First-principles data

formula; symmetry; system; theory; binding energy of one added H atom [eV]; volume that one added H atom takes up [Å³]; change of the cell's net moment with one H atom added [μB]
ZrTiN; Pmmn; interstitial hydrogen (H_i); r²SCAN; 0.87; 1.0; 0.00